Simulation summary

Ta3HfCa3N8 in R-3m, rhombohedral | DFT-r2SCAN | V/N: 13 Å³/atom
C12H12CdCl2N2 in C2/c, monoclinic | r2SCAN+rVV10 | V/N: 11 Å³/atom